Simulation summary

CCSD(T)//ωB97X-D3(BJ) gives H⁻ formation from gaseous Ge(O)H2 by electron-induced ion-pair dissociation, leaving a rearranged Ge(O)H⁺ fragment (remark: not checked against measurements) a thermochemical threshold energy at 0 K of 7.95 eV.